{"formula": "amorphous HfO2 with 6.7 OH/nm²", "case": "reaction O-H* + Hf(NMe2)4 → O-Hf(NMe2)3* + HNMe2 (Hf(NMe2)4 = tetrakis(dimethylamido)hafnium) at a full inhibitor layer of 1,2-ethanedithiol (bound by ethanedithiol + OH* → C2H5S2* + H2O; 3.3 per nm²), less one molecule per cell,, A = 1.19 nm², P = 10 Pa", "xc": "transition-state theory on ωB97M-V//r2SCAN+rVV10", "remark": "not checked against measurements; from a constrained structure, not a true saddle; one patch of a glass that a learned potential made; with estimated vibrations", "lg(r_net / s⁻¹) per site, competing pathways excluded, T = 150 °C": 4.1, "lg(r_net / s⁻¹) per site, competing pathways excluded, T = 250 °C": 4.1, "lg(r_net / s⁻¹) per site, competing pathways excluded, T = 350 °C": 4.0}
{"formula": "bare TiN(100) surface", "case": "reaction C4H4N* + H2 → pyrrole + H* at a full inhibitor layer of pyrrole (bound by pyrrole → C4H4N* + ½ H2; 3.9 per nm²), A = 1.78 nm², P = 10 Pa", "xc": "transition-state theory on r2SCAN+rVV10", "remark": "this method missed its lab check on layers' densities and losses; a lower path may exist; includes a rearrangement of the surface", "lg(r_net / s⁻¹) per site, competing pathways excluded, T = 150 °C": -7.4, "lg(r_net / s⁻¹) per site, competing pathways excluded, T = 250 °C": -5.5, "lg(r_net / s⁻¹) per site, competing pathways excluded, T = 350 °C": -4.2, "lg(r_net / s⁻¹) per site, competing pathways excluded, T = 450 °C": -3.3}
{"formula": "bare W(110) slab", "case": "reaction C6H5S* + H2O → PhSH + OH* at a full inhibitor layer of benzenethiol (bound by PhSH → C6H5S* + ½ H2; 2.0 per nm²), A = 1.48 nm², P = 10 Pa", "xc": "transition-state theory on optB88-vdW//r2SCAN+rVV10", "remark": "r2SCAN+rVV10 missed its lab check on layers' densities and losses; the loss may only thin the layer", "lg(r_net / s⁻¹) per site, competing pathways excluded, T = 150 °C": -27.2, "lg(r_net / s⁻¹) per site, competing pathways excluded, T = 250 °C": -20.5, "lg(r_net / s⁻¹) per site, competing pathways excluded, T = 350 °C": -16.0, "lg(r_net / s⁻¹) per site, competing pathways excluded, T = 450 °C": -12.7}
{"formula": "bare Cu(100) slab", "case": "reaction Ru(tmm)(CO)3 → Ru(tmm)(CO)2* + CO* (Ru(tmm)(CO)3 = tricarbonyl(trimethylenemethane)ruthenium) at a full inhibitor layer of aniline (bound by aniline → C6H6N* + ½ H2; 3.9 per nm²), A = 1.01 nm², P = 10 Pa", "xc": "transition-state theory on optB88-vdW//r2SCAN+rVV10", "remark": "not checked against measurements; a surface atom is drawn up, over an unknown barrier; from a constrained structure, not a true saddle; the product can fall back, so it assumes a further step that takes 1 s; with estimated vibrations", "lg(r_net / s⁻¹) per site, competing pathways excluded, T = 150 °C": -31.5, "lg(r_net / s⁻¹) per site, competing pathways excluded, T = 250 °C": -27.9, "lg(r_net / s⁻¹) per site, competing pathways excluded, T = 350 °C": -25.5}